Calculations on SnGeO₂ (space group P4/nmm, No. 129) (+1.5% biaxial strain in the (001) plane) with rVV10 yield an out-of-plane strain normal to (001) of -1.094 %.

Calculations on LiAg₂ (space group P-3m1, No. 164) with PBE+D3 yield a density of states within about 0.2 eV of the Fermi energy of 0.295 states/eV per atom and an average band velocity magnitude at E_F of 11.05 10⁵ m/s.

Calculations on SnPbSSe (space group R3m, No. 160) with PET-OMAD-S (machine-learned potential) yield a compression modulus of 52 GPa.

With r²SCAN, we obtain for Ga2TeS (space group R-3m) a volume of 21.4 A^3/atom.